DFT results

With r2SCAN molecular dynamics, we obtain for the recoil ejection of Br from the surface of clean Si(100)-p(2×2) buckled-dimer surface after addition of 0.8 HBr per nm² (kick along the outward normal to the Br atom, which has 1 Br-Si bond to the surface and is outermost, 1.18 nm² cell at 0 K, one trajectory after a recoil of 4.988 eV) an outward normal displacement of Br at t = 16.19 fs of 0.54 angstrom, an outward normal displacement of Br at t = 33.79 fs of 1.06 angstrom, an outward normal displacement of Br at t = 53.59 fs of 1.55 angstrom, an outward normal displacement of Br at t = 77.79 fs of 2.03 angstrom, an outward normal displacement of Br at t = 106.39 fs of 2.50 angstrom and an outward normal displacement of Br at t = 141.59 fs of 3.00 angstrom. With r2SCAN molecular dynamics, we obtain for the recoil ejection of Br from the surface of clean Cu(111) + 6.1 Br/nm² (kick along the outward normal to the Br atom, which has 3 Br-Cu bonds to the surface and is outermost, 0.66 nm² cell at 0 K, one trajectory after a recoil of 3.639 eV) an outward normal displacement of Br at t = 17.52 fs of 0.50 angstrom, an outward normal displacement of Br at t = 38.69 fs of 1.04 angstrom, an outward normal displacement of Br at t = 64.34 fs of 1.57 angstrom, an outward normal displacement of Br at t = 90.43 fs of 2.01 angstrom and an outward normal displacement of Br at t = 126.15 fs of 2.51 angstrom.